Within PET-OMat-S (machine-learned potential), a neutral S vacancy (site 2 of 3) in Ti3InS6 (P-3m1) (30-atom cell, from the pure elements) (remark: doubtful: it includes the strain energy of another functional's geometry) is found to have a formation energy of 1.62 eV.

Within AM05, a neutral Cu antisite on the Ni site (Cu_{Ni}) (site 2 of 2) in Ni₂CuAl₃ (P2₁/m, #11) (24-atom cell, from the pure elements) (remark: doubtful: it includes the strain energy of another functional's geometry) is found to have a formation energy of 0.95 eV.

A neutral Ni vacancy in NiIn5 (I4/mcm) (24-atom cell, In-rich) was studied in HSE06 (remark: doubtful: it includes the strain energy of another functional's geometry), where its formation energy equals 0.48 eV.

Within MACE-MPA-0 (machine-learned potential), a neutral vacant P site (Va_{P}) (site 3 of 4) in In₄Ga₃BP₈ (P2, #3) (32-atom cell, from the pure elements) is found to have a formation energy of 1.40 eV.

Within r2SCAN, a neutral vacant As site (Va_{As}) (site 1 of 2) in Ga₈P₃As₃Sb₂ (Amm2, #38) (32-atom cell, from the pure elements) is found to have a formation energy of 3.07 eV.

A neutral Ni vacancy (site 2 of 3) in Ni6Sb (P4/mmm) (28-atom cell, Sb-rich) was studied in PBEsol, where its formation energy equals 1.65 eV.

A neutral Mg vacancy in MgCd3STe3 (R3m) (32-atom cell, from the pure elements) was studied in LDA (remark: doubtful: it includes the strain energy of another functional's geometry), where its formation energy equals 3.74 eV.

Within PET-MAD-S 1.6 (machine-learned potential), a neutral vacant Zn site (Va_{Zn}) (site 3 of 5) in Sr₂IrZn₇ (P4̄m2, #115) (30-atom cell, from the pure elements) (remark: doubtful: it relaxed to a cell whose proportions differ from the given one's by over 8%) is found to have a formation energy of 0.77 eV.

A neutral vacant Ti site (Va_{Ti}) (site 2 of 2) in TiSnS₂Se₂ (P3m1, #156) (48-atom cell, from the pure elements) was studied in HSE06+D3(BJ) (remark: doubtful: it includes the strain energy of another functional's geometry), where its formation energy equals 6.23 eV.

A neutral Mo antisite on the Pt site (Mo_{Pt}) in NbMo₂Pt (P4₂/mmc, #131) (32-atom cell, from the pure elements) was studied in r2SCAN, where its formation energy equals 0.79 eV.

Neutral interstitial Te (Teᵢ) in ordered WSe₀.₅Te₁.₅ (P3̄m1, #164) (48-atom cell, from the pure elements) was studied in HSE06 (remark: doubtful: it includes the strain energy of another functional's geometry), where its formation energy equals 2.45 eV.

Within r2SCAN, the neutral H interstitial (Hᵢ) in Sb₄O₅Br₂ (P2₁/c, #14) (44-atom cell, from the pure elements) is found to have a formation energy of 1.64 eV.